{"formula": "Ir2ZrSi", "sg": "P6_3/mmc", "case": "element: Zr", "xc": "r2SCAN, with a core hole", "mean Zr 3d5/2 binding energy with a core hole [eV]": 178.94, "range of the Zr 3d5/2 binding energies over the sites [eV]": 0.00}
{"formula": "LiZrIr2", "sg": "P6_3/mmc", "case": "element: Zr", "xc": "r2SCAN, with a core hole", "mean Zr 3d5/2 binding energy with a core hole [eV]": 178.91, "range of the Zr 3d5/2 binding energies over the sites [eV]": 0.00}